With DFT-PBEsol, we obtain for the point defect Au_Pd (next to 2 In and 10 Pd) in rhombohedral InPd5 (No. 155) (site fraction 1/20) a substitution energy of -0.04 eV.
With PET-OMAD-S (machine-learned potential), we obtain for the point defect In_Ge in tetragonal Al2Cu9Ge (No. 123) (site fraction 1/4) a substitution energy of 0.26 eV.
With TM, we obtain for the point defect P_O (3-fold site) in cubic ordered Hf0.75Ti0.25O2 (No. 215) (site fraction 1/16) (remark: doubtful: it includes the strain energy of another functional's geometry) a substitution energy of 8.51 eV.
Calculations on the point defect Te_In in pyrochlore-type indium pyrosilicate (site fraction 1/8) with DFT-r2SCAN (remark: doubtful) yield a substitution energy of 5.73 eV.
With DFT-r2SCAN, we obtain for the point defect Ni_Pt in rhombohedral platinum monoboride (PtB) (No. 166) (site fraction 1/14) a substitution energy of 0.28 eV.
Calculations on the point defect Ga_Hg (4-fold site) in orthorhombic mercuric sulfide (HgS) (No. 31) (site fraction 1/12) with vdW-DF2 (remark: doubtful: it includes the strain energy of another functional's geometry) yield a substitution energy of -1.24 eV.
With DFT-PBEsol, we obtain for the point defect I_S in orthorhombic CuKS (No. 62) (site fraction 1/8) a substitution energy of 1.79 eV.
With DFT-PBEsol, we obtain for the point defect Te_Cd in chalcopyrite cadmium tin diarsenide (No. 122) (site fraction 1/8) a substitution energy of 1.76 eV.